Simulation summary

Task: estimate the r²SCAN result for tetragonal Sc5 Zn1 Zr4 [P4/mmm, No. 123].
Answer: net magnetic moment 0.01 μB per atom

Task: estimate the r²SCAN result for YBS3 [P21/c].
Answer: mean Bader basin volume (Y) 14.6 Å³, mean Bader basin volume (B) 3.8 Å³ and mean Bader basin volume (S) 26.1 Å³

Q: What does r2SCAN+U give for orthorhombic Cr1 O2 [Pnma, No. 62]?
A: The states at the Fermi level is 0.14 per eV per atom.

Q: What does r²SCAN give for Er5S7 [C2/m]?
A: The unscreened plasma energy of free electrons is 2.25 eV, the least unscreened plasma energy over polarisations is 0.98 eV, the lowest plasmon is 1.27 eV, the width of clear window above plasmon is 0.18 eV, the sunlight absorbed by an opaque piece is 77 % and the daylight through a 10 nm film is 87 %.

Task: estimate the r²SCAN result for orthorhombic Bi1 Nb2 Ti1 [Cmcm, No. 63].
Answer: states at the Fermi level 0.77 per eV per atom

Task: estimate the r²SCAN result for monoclinic As2 Cl1 O10 Pr5 [C2/m, No. 12].
Answer: elastic constant (C46) 8.0 GPa

Task: estimate the r²SCAN result for rhombohedral Au4 Cu1 Sr1 Zn2 [R-3m, No. 166].
Answer: reflectance (450 nm) 67 %, reflectance (550 nm) 75 %, reflectance (633 nm) 77 % and reflectance (650 nm) 77 %

Q: What does r2SCAN+rVV10 give for rhombohedral Ag3 Bi2 K2 Rb1 [R-3m, No. 166]?
A: The formation energy is -0.32 eV per atom.